Computed values

Task: estimate the r2SCAN result for Zn$_{2}$Cu$_{2}$Ca$_{3}$Si$_{4}$ (space group Immm).
Answer: NN Si–Si separation 2.36 Å, shortest Zn–Si bond length 2.38 Å, shortest Cu–Si bond length 2.40 Å and shortest Ca–Si bond length 3.12 Å

Q: What does r2SCAN give for InIrRuZr (space group F$\bar{4}$3m)?
A: The shortest Ru–In bond length is 2.80 Å, the shortest Zr–Ir bond length is 2.80 Å and the shortest Zr–Ru bond length is 2.80 Å.